{"compound": "Ag2Cr2SiS6(010) surface", "space_group": "C2/m, no. 12", "system": "10.2 Å thick", "method": "r²SCAN", "remark": "not the ground state", "maximum local spin moment [μB]": 2.858}